First-principles data

According to DFT (PBE), an orthorhombic BaCoMnGe2(010) slab (space group Fdd2) (5.3 Å thick) (remark: doubtful) has a density of states within about 0.2 eV of the Fermi level of 0.507 states/eV per atom and a spin polarisation near the Fermi level of 24.59 %.
At the PBEsol+D3(BJ) level, a slab model of the (11-20) surface of cesium magnesium trichloride (slab thickness of about 7 Å, indexed in the ordered cell, Cl atoms nearest the surface replaced with H) shows an electron affinity of 1.15 eV.
At the PBE+D3 level, trigonal InGaNAs (space group P3m1) shows a density of states within about 0.2 eV of the Fermi level of 0.293 states/eV per atom.
At the rev-vdW-DF2 level, rhombohedral GeSb2STe3 (space group R3m) shows a volume of 28.9 Å³/atom.
At the DFT (PBE) level, an orthorhombic ordered Zr0.5Ti0.5Ge(010) slab (space group Amm2) (3.9 Å thick) shows a surface energy of 1.60 J/m2.
According to HSE06@PBE, an orthorhombic SnSi2(010) slab (space group Imm2) (18.4 Å slab, dangling bonds saturated with H) has an ionization potential of 4.70 eV.
According to revPBE, a trigonal Cd3S2Se(11-20) slab (space group P3m1) (6.4 Å thick) (remark: doubtful: it includes the strain energy of another functional's geometry) has a surface energy of 0.27 J/m2.
At the BLYP level, a neutral vacant Mo site (VMo) in rhombohedral TaW6Mo (space group R-3m) (32-atom cell, chemical potentials of the pure elements) (remark: doubtful: it includes the strain energy of another functional's geometry) shows a formation energy of 2.77 eV.
According to DFT (PBE), a hexagonal AuAg(11-20) slab (space group P-6m2) (10.2 Å thick) has a work function of 4.51 eV.
At the r2SCAN+D3(BJ) level, the (001) surface of monoclinic HfO2 (space group P21/c) (10.5 Å film) shows an ionization potential of 7.49 eV.
According to DFT (PBEsol), trigonal TaCo2Cu (space group P3m1) has a computed band gap of 0.00 eV.
According to DFT (PBEsol), the (11-20) surface of Zr2InC MAX phase (space group P63/mmc) (6.7 Å film) has a computed band gap of 0.00 eV.
According to rev-vdW-DF2, a 2D form of trigonal beryllium chloride (space group P-3m1) (1-layer slab) has a cleavage energy of 0.26 J/m2.
According to r2SCAN meta-GGA, a neutral W-on-Mo antisite (WMo) in orthorhombic ordered W0.5Mo0.5Si2 (space group Cmme) (36 atoms/cell) has a density of states within about 0.4 eV of the Fermi level of 0.097 states/eV per atom.
At the DFT (PBE) level, a neutral Mg-on-Li antisite (MgLi) in rhombohedral ordered LiMg0.5Zn0.5Ag2 (space group R-3m) (32-atom cell, chemical potentials of the pure elements) shows a formation energy of 0.08 eV.
At the PBE+D3(BJ) level, a 2D form of monoclinic ScSb3SeTe5 (space group Cm) (1-layer slab) shows a mean distance to the nearest neighbour of 2.861 Å, a height between the outermost atoms of 7.533 Å, a lattice constant a of 4.089 Å and a lattice constant b of 14.19 Å.